Formula, System, Functional, Remark, Result
"H diffusion in the fcc Au matrix, away from grain boundaries", -, r2SCAN, this method missed its lab check, diffusion barrier of interstitial H 0.17 eV
H diffusion in bulk Cu, -, RPBE+D4, the same calculation in r2SCAN missed its lab check, diffusion barrier of interstitial H 0.44 eV
H diffusion along the coincidence interface of Cu(111) with Ta-terminated trigonal Ta2N(0001), "matched at 13:9 surface cells, rotated by 13.9°, Ta2N strained by -1.2% and -1.2%", RPBE, the same calculation in r2SCAN missed its lab check; an idealized interface, energy barrier for interstitial hydrogen migration parallel to [-101] 0.49 eV; energy barrier for interstitial hydrogen migration parallel to [1-21] 0.49 eV
H diffusion along the coincidence interface of Rh(111) with N-terminated wurtzite AlN(000-1), "4:3 surface unit cells, twist angle 30°, in-plane strain in AlN of -0.1% and -0.1%", PBEsol, the same calculation in r2SCAN missed its lab check; an idealized interface, energy barrier for interstitial hydrogen migration parallel to [-101] 0.30 eV; energy barrier for interstitial hydrogen migration parallel to [1-21] 0.30 eV